Y2Zr3Sn4 in P21/c by DFT-r2SCAN → volume 24.7 Å³ per atom
Ba2SrUAs4 in P2/m by r2SCAN+rVV10 → volume 31.2 Å³ per atom
Nb2ZnC in P63/mmc, No. 194 by DFT-r2SCAN → volume 14.5 Å³ per atom
Na4TaN3 in Ibca, No. 73 by DFT-r2SCAN → volume 14.7 Å³ per atom